{"formula": "TaPt6Sb", "sg": "#123", "xc": "MACE-MPA-0 (machine-learned potential)", "elastic constant C44 [GPa]": 12.63, "Hill-averaged Poisson ratio": 0.437, "longitudinal sound velocity v_l (polycrystalline) [km/s]": 3.626, "transverse sound velocity v_t of the polycrystalline aggregate [km/s]": 1.210, "elastic Debye temperature θ_D [K]": 160.2}